Calculated properties

Q: What does r2SCAN+rVV10 give for Ag2SiTe3 in Cmc2_1?
A: The mean phonon frequency ⟨ω⟩ for Ag atoms is 79 cm⁻¹, the mean phonon frequency ⟨ω⟩ for Si atoms is 304 cm⁻¹ and the mean phonon frequency ⟨ω⟩ for Te atoms is 108 cm⁻¹.

Q: What does r2SCAN+U give for RbMnF4·H2O in C2/c?
A: The mean phonon frequency ⟨ω⟩ for Rb atoms is 78 cm⁻¹, the mean phonon frequency ⟨ω⟩ for Mn atoms is 295 cm⁻¹, the mean phonon frequency ⟨ω⟩ for O atoms is 398 cm⁻¹, the mean phonon frequency ⟨ω⟩ for H atoms is 1701 cm⁻¹ and the mean phonon frequency ⟨ω⟩ for F atoms is 273 cm⁻¹.

Q: What does DFT-r2SCAN give for C3Ca3N3Rh in P6_3/m?
A: The mean phonon frequency ⟨ω⟩ for Ca atoms is 175 cm⁻¹, the mean phonon frequency ⟨ω⟩ for Rh atoms is 188 cm⁻¹, the mean phonon frequency ⟨ω⟩ for C atoms is 701 cm⁻¹ and the mean phonon frequency ⟨ω⟩ for N atoms is 509 cm⁻¹.

Task: estimate the r2SCAN+rVV10 result for Ba2IP7 in P2_1/m.
Answer: mean phonon frequency ⟨ω⟩ for Ba atoms 77 cm⁻¹, mean phonon frequency ⟨ω⟩ for P atoms 281 cm⁻¹ and mean phonon frequency ⟨ω⟩ for I atoms 76 cm⁻¹

Task: estimate the DFT-r2SCAN result for AlBMg2O5 in Pbam.
Answer: mean phonon frequency ⟨ω⟩ for Mg atoms 362 cm⁻¹, mean phonon frequency ⟨ω⟩ for Al atoms 400 cm⁻¹, mean phonon frequency ⟨ω⟩ for B atoms 920 cm⁻¹ and mean phonon frequency ⟨ω⟩ for O atoms 526 cm⁻¹

Q: What does DFT-r2SCAN give for BaCa2O3 in P-3m1?
A: The mean phonon frequency ⟨ω⟩ for Ba atoms is 104 cm⁻¹, the mean phonon frequency ⟨ω⟩ for Ca atoms is 215 cm⁻¹ and the mean phonon frequency ⟨ω⟩ for O atoms is 301 cm⁻¹.

Q: What does DFT-r2SCAN give for Ca4O19Ru6 in I23?
A: The mean phonon frequency ⟨ω⟩ for Ca atoms is 169 cm⁻¹, the mean phonon frequency ⟨ω⟩ for Ru atoms is 250 cm⁻¹ and the mean phonon frequency ⟨ω⟩ for O atoms is 432 cm⁻¹.

Task: estimate the r2SCAN+rVV10 result for ordered In0.75Al0.25Sb in P-43m.
Answer: mean phonon frequency ⟨ω⟩ for In atoms 116 cm⁻¹, mean phonon frequency ⟨ω⟩ for Al atoms 264 cm⁻¹ and mean phonon frequency ⟨ω⟩ for Sb atoms 122 cm⁻¹

Q: What does r2SCAN+rVV10 give for PoRb2Se4 in C2/m?
A: The mean phonon frequency ⟨ω⟩ for Rb atoms is 74 cm⁻¹, the mean phonon frequency ⟨ω⟩ for Po atoms is 75 cm⁻¹ and the mean phonon frequency ⟨ω⟩ for Se atoms is 122 cm⁻¹.

Task: estimate the r2SCAN+U result for Ba3Fe2NbO9 in P-3m1.
Answer: phonon band centre 281 cm⁻¹, ΘD from the first moment of the phonon DOS 539 K, maximum phonon gap 150 cm⁻¹, zero-point energy 52.3 meV atom⁻¹ and constant-volume specific heat capacity at 298 K 0.414 J/g·K

Q: What does r2SCAN+rVV10 give for GeKS4Tb in P2_1?
A: The mean phonon frequency ⟨ω⟩ for K atoms is 100 cm⁻¹, the mean phonon frequency ⟨ω⟩ for Tb atoms is 102 cm⁻¹, the mean phonon frequency ⟨ω⟩ for Ge atoms is 218 cm⁻¹ and the mean phonon frequency ⟨ω⟩ for S atoms is 238 cm⁻¹.

Q: What does r2SCAN+rVV10 give for CsS2Yb in R-3m?
A: The mean phonon frequency ⟨ω⟩ for Cs atoms is 65 cm⁻¹, the mean phonon frequency ⟨ω⟩ for Yb atoms is 101 cm⁻¹ and the mean phonon frequency ⟨ω⟩ for S atoms is 212 cm⁻¹.